First-principles data

When Si(OH)2F–OSi(OH)3 + H3O⁺(aq) (Si–O acid hydrolysis, SiO2 cluster model) (4 added explicit waters, c(etchant) = 1 mol/L, along the associative path) is calculated with PBE0-D3(BJ)/SMD//B3LYP-D4 (remark: this method missed its lab check; probably too high, as the hydronium must stay beside the bond), the relative free energy of the product complex (PC) at 25 °C, with the sum of the isolated reactants set to zero is 34.6 kJ mol⁻¹.
We ran BEEF-vdW on rescaled rev-vdW-DF2 geometries on the Si-terminated ZrSi2(021) surface covered by a layer of O atoms (axes c < a < b, 9.8 O atoms/nm²) (remark: the same calculation in rev-vdW-DF2 missed its lab check on pure metals) and found that its mean E_ads per O from H2O(g) with release of H2(g), negative for exothermic adsorption is -1.23 eV.
We ran DFT (r2SCAN) on N incorporated on the C sublattice neighboring an interstitial N atom (N_C–N_i) in 4H-silicon carbide (4H polytype, charge state +1, point group Cs) and found that its N–C bond length at the defect is 1.386 Å, its ⟨d(N–Si)⟩ over 2 Si neighbours of the defect N closest to Si is 1.847 Å and its net integrated spin magnetization is 1 μB.
When SiH4 adsorbed on Si-terminated CoSi2(111) precovered with 1.3 iPr-amd per nm² (1.49 nm² cell, iPr-amd: N,N'-diisopropylacetamidinate) is calculated with rev-vdW-DF2 (remark: this method missed its lab check on clean surfaces; the clean surface's cell may differ in width), the coverage-induced change in adsorption energy from the clean surface (positive if weaker) is -0.03 eV.
When S segregated to the (21-31) twin boundary of hcp Ru (solute coverage of one atom per 0.93 nm²) is calculated with DFT (r2SCAN) (remark: only its sign was checked against measurements; the host has moments that may be an artifact), the ΔW_sep per solute atom (Rice-Wang), as-cleaved solute site, negative for embrittlement is -2.50 eV and the Δ(2γ_int), solute left at its as-cleaved site is -0.43 J/m2.
We ran HSE06-D3(BJ)//r2SCAN+rVV10 with a CCSD(T) cluster correction on the etch step (*O)SiF3 + HF(g) → *OH + SiF4(g) (HF breaking the last Si-O back bond, with a neighbouring group of the surface as the proton's relay; once the site has reacted with 2 HF) on amorphous SiO2 surface bearing 1.4 free OH groups per square nanometer (initial coordination shell of the reacting Si: 3 F at 1.56, 1.57 and 1.58 Å plus 1 O at 1.59 Å, scissile bond 1.59 Å, supercell area 1.45 nm²) (remark: not checked against measurements; one patch of a glass that a learned potential made; one site of one small amorphous model; the surface is metastable, as it has a lower form) and found that its energy of adsorption before reaction (negative = favourable) is -0.39 eV, its overall reaction energy (isolated reactants to isolated products) is 0.09 eV, its energy of the adsorbed products relative to the separated reactants is -0.42 eV and its desorption energy of the gas-phase product is 0.51 eV.
We ran harmonic transition-state theory on optB88-vdW//rev-vdW-DF2 on the Al(C2H5)3 + NiCl2 → Al(C2H5)3Cl + NiCl reaction with all species adsorbed on Al-terminated NiAl(100) (remark: the same calculation in rev-vdW-DF2 missed its lab check on barriers; close to its periodic image, so may depend on the cell's size; the barrier may be far too high, as the path may not begin at the reactant's lowest pose; only an estimate, as no saddle converged) and found that its log10 of the site-normalized forward rate constant in s⁻¹ at unit coverages, 200 °C is 8.1, its log10 of the site-normalized forward rate constant in s⁻¹ at unit coverages, 300 °C is 8.8, its log10 of the site-normalized forward rate constant in s⁻¹ at unit coverages, 400 °C is 9.3 and its log10 of the site-normalized backward rate constant in s⁻¹ at unit coverages, 300 °C is 7.4.
We ran r2SCAN on HSE06 geometries on Ni incorporated on the Ti sublattice (Ni_Ti) in rutile titania (charge +1, spin 1/2, about C1 symmetry, nucleus: Ti with 6 O at 1.82 to 2.24 Å, 2.24 Å from the atom with the most spin) (remark: hardly checked against measurements for such a metal; this charge is never the stable one; the ground state is unsure; in a test radical the isotropic part was over 25% off the all-electron value) and found that its ⁴⁷Ti Fermi contact term a_iso is 2.59 MHz and its axial component of the ⁴⁷Ti hyperfine tensor, (A∥ − a_iso)/2 is -0.12 MHz.
When an O atom (bonded to 3 Zn at 1.88 to 2.00 Å and 1 Sn at 2.24 Å; bonded to the added Sn; 6.1 Å into the amorphous InGaZn4O7 from the other interface) at Sn on Zn's site with added H (charge +1; 6.2 Å into the amorphous InGaZn4O7 from the interface) in a stack of a-Al2O3 on a-InGaZn4O7 is calculated with HSE06 ΔSCF (remark: atoms' shifts narrowly missed their lab check; one small model of the interface; includes a wider rearrangement of the stack), the defect-induced shift in the O 1s binding energy of the same atom is 0.21 eV.
When an O atom (bonded to C, and to Hf of the surface) of intact adsorbed HCOOH on chlorinated m-HfO2(-111) slab with Cl densities of 2.3 nm⁻² (terminal) and 6.9 nm⁻² (bridging) (surface coverage 0.76 nm⁻²) is calculated with r2SCAN+rVV10, the length of the O–C bond is 1.22 Å, the O(adsorbate)-Hf(surface) bond distance is 2.32 Å and the height above the topmost non-hydrogen atom of the adsorbate-free surface is 0.4 Å.
When the recoil ejection of AlBr from the surface of initially bare Al(111), then modified (added Br: 4.8 per nm²) (kick along the outward normal to the group AlBr as a whole with ligands that it shared with its neighbours, which has 7 Al-Al and 1 Br-Al bonds to the surface and whose Al lies 3.38 Å below the highest atom, 0.83 nm² cell at 0 K, one trajectory after a recoil of 3.276 eV) is calculated with r2SCAN molecular dynamics, the vertical displacement of AlBr at 23.26 fs is 0.55 Å, the vertical displacement of AlBr at 46.64 fs is 1.05 Å, the vertical displacement of AlBr at 73.91 fs is 1.57 Å, the vertical displacement of AlBr at 101.18 fs is 2.02 Å, the vertical displacement of AlBr at 140.14 fs is 2.54 Å and the vertical displacement of AlBr at 186.89 fs is 3.02 Å.
We ran DFT (r2SCAN) on Cr_i migration in hexagonal Zr (zirconium) [P63/mmc] and found that its m_Cr at the TS is 0 μB, its saddle-point relaxation volume is 13.3 Å³ and its minimum Cr-Zr distance at the transition state is 2.44 Å.
We ran r2SCAN+rVV10 on aniline adsorbed on GaAs(100)-(2×2), ending in As dimers with one H each (adsorbed as the whole molecule, 0.78 per square nanometre) and found that its minimum non-bonding separation of adsorbate H from surface As is 2.95 Å.
We ran rev-vdW-DF2 + harmonic transition-state theory on N diffusion into the Al-terminated Al3Ti(110) surface (most weakly bound N adatom at a coverage of 5.7 atoms/nm² (4 per cell), the rest remaining adsorbed, from its most stable surface site to its most stable subsurface site within 2.15 Å of the surface) (remark: not checked against measurements) and found that its log₁₀ k (T = 200 °C, k in s⁻¹) is 8.2, its log₁₀ k (T = 300 °C, k in s⁻¹) is 9.0 and its log₁₀ k (T = 400 °C, k in s⁻¹) is 9.6.
When an O atom (neighbours Ga at 1.83 Å (which has 4 O), Ga at 1.92 Å (4 O), Ga at 1.98 Å (5 O); 1.82 Å from the defect) at an O vacancy (charge +2; the missing O was bonded to 3 Ga; nearest metals Ga at 2.0 Å, Ga at 2.2 Å, Ga at 2.6 Å, Ga at 3.1 Å and Ga at 3.4 Å) in amorphous Ga2O3 is calculated with DFT (r2SCAN) (remark: not checked against measurements; a learned potential made the glass; without the cell's charged background, about 0.2 eV higher per unit of positive charge; with the core hole its sign may differ), the initial-state ΔBE(O 1s) vs. the O mean in the defect-free film is 0.73 eV and the defect-induced initial-state shift in the O 1s binding energy of the same atom is 1.28 eV.
We ran r2SCAN on HSE06 geometries on C incorporated on the N sublattice neighboring Y incorporated on the Al sublattice (C_N–Y_Al) in 2H-aluminum nitride (charge 0, spin 1/2, about C3v symmetry, nucleus: N with 4 Al at 1.92 to 1.95 Å and 1 Y at 2.98 Å, 5.2 Å from the atom with the most spin) (remark: in a test radical the isotropic part was over 25% off the all-electron value) and found that its a_iso(¹⁴N) is 1.01 MHz and its ¹⁴N anisotropic hyperfine constant b (A∥ = a + 2b) is 0.40 MHz.
When a Si atom (bonded to H and 3 Cl) of intact adsorbed SiHCl3 on amorphous Al2O3 with 7.2 F per nm² (coverage 0.90 per nm²) is calculated with r2SCAN+rVV10 (remark: one small patch, and a learned potential made the glass; the surface is metastable, as it has a lower form; at best metastable, as a reacted form is lower), the length of the Si–H bond is 1.46 Å, the shortest Si-Cl bond distance is 2.01 Å, the maximum Si–Cl bond length is 2.11 Å and the height above the topmost non-hydrogen atom of the adsorbate-free surface is 1.5 Å.
We ran rev-vdW-DF2 on SiI2CH2CHCH2(ads) → CH2CHCH2(ads) + SiI2(ads) on NiSi(010) (Ni–Si termination, axis order b < a < c) (remark: this method missed its lab check; further bonds break past the saddle) and found that its E_TS − E_IS, with the adsorbed reactant as initial state is 1.42 eV.
We ran HSE06 ΔSCF on r2SCAN geometries on B on Si's site next to Ti on Si's site in β-Si3N4 [P63/m] (charge -1, atom: N with 1 B at 1.56 Å, 1 Si at 1.70 Å and 1 Ti at 1.85 Å, 1.6 Å from the defect) (remark: such values missed their lab check) and found that its N 1s XPS chemical shift vs. the equivalent site in the defect-free crystal is -1.47 eV and its N 1s XPS chemical shift vs. the mean of all nitrogen sites in the defect-free crystal is -1.78 eV.
When Mo on In's site next to interstitial F in bixbyite In2O3 [Ia-3] (charge +1, spin 1/2, on the In site with 6 O at a mean 2.19 Å, about C1 symmetry, nucleus: In with 6 O at 2.11 to 2.27 Å, 3.39 Å from the atom with the most spin) is calculated with PBEsol on HSE06 geometries, the indium-115 quadrupole coupling constant eQV_zz/h is 118 MHz and the site spin magnetisation (Voronoi-cell integration) is 0.006 electrons.
When NO* dissociation to N* and O* on the Si/Ti-terminated Ti5Si3(0001) surface is calculated with r2SCAN+rVV10//rev-vdW-DF2 (remark: not checked against measurements; run without spin, with rev-vdW-DF2's change with spin added; the program warned about an electronic state; an adsorbed atom has sunk below the surface), the ΔE_rxn (species adsorbed separately) is -6.70 eV.
When the band of the O-H stretch of hydrogen-bonded OH bonded to In and Zr (one mode per cell) at the reacting site after the step O-ZrCl3* + H2O → O-ZrCl2(OH)* + HCl (earlier: ZrCl4 binds at O-H and loses Cl as HCl) on amorphous InGaZnO4 with 6.9 OH/nm² (1.2 nm² surface cell) is calculated with DFT-PBEsol (remark: one small patch, and a learned potential made the glass; other bonds also changed, which the equation doesn't show; the product may have lower forms), the mean bond distance of the stretching bonds is 1.031 Å.
When S bound to the Ru vacancy in tetragonal RuO2 (ruthenium(IV) oxide) [P42/mnm] (S at a site neighboring 3 O) is calculated with DFT (r2SCAN) (remark: not checked against measurements; run without spin, though r2SCAN would give the crystal moments), the interstitial S–vacancy binding energy without zero-point correction (positive = attractive) is 4.54 eV and the E_bind(S_i–vacancy) incl. ZPE (attraction positive) is 4.57 eV.
We ran hybrid DFT (HSE06) on Fe incorporated on the Ga sublattice neighboring an interstitial H atom (Fe_Ga–H_i) in α-gallium(III) nitride (lowest-energy structure taken separately for each charge) (remark: not checked against measurements) and found that its formation energy change ΔE_form at the VBM for defect charge +1 and a -1.5% hydrostatic change in cell volume is 134 meV, its formation energy change ΔE_form at the VBM for defect charge +1 and a +1.5% hydrostatic change in cell volume is -132 meV, its change in defect formation energy at -2% biaxial strain in the (001) plane for charge state +1, with the Fermi level at the VBM is 350 meV, its change in defect formation energy at +2% biaxial strain in the (001) plane for charge state +1, with the Fermi level at the VBM is -181 meV, its E_form(ε = -1%) − E_form(ε = 0), uniaxial σ ∥ [100], q = +1, E_F = E_V, lowest-energy orientation is 93 meV and its E_form(ε = +1%) − E_form(ε = 0), uniaxial σ ∥ [100], q = +1, E_F = E_V, lowest-energy orientation is -21 meV.